DFT (PBE) run on LiCu (#123) finished: electronic DOS in a window of about ±0.4 eV centered on the Fermi energy = 0.334 states/eV per atom